According to HSE06 (relaxed in HSE06), O interstitial in amorphous In-Ga-O (In:Ga = 1:5) (at a site where it relaxes in charge state 0 to a peroxide ion, with O–Ga bonds of 1.97 and 2.01 Å on one O and 1.92 and 2.02 Å on the other) (remark: a learned potential made the glass; not checked against measurements, and a related check on crystals missed; one site in one model; includes a lasting rearrangement of the glass; a lower form of another sort isn't counted) has a transition level ε(2-/1-) measured down from the CBM of 2.24 eV and a transition level ε(2-/1-) measured from the VBM of 0.84 eV.

At the HSE level, chlorine incorporated in place of oxygen in a low-density amorphous InGaZnO4 network (mass density 5.53 g/cm³) (nearest neighbors of the original O atom: Zn (2.07 Å), In (2.09 Å), In (2.15 Å), Zn (2.17 Å)) (remark: a learned potential made the glass; not checked against measurements; one site in one model; one of its charges may have a lower form; includes a lasting rearrangement of the glass) shows a transition level ε(1-/1+) measured down from the CBM of -0.46 eV.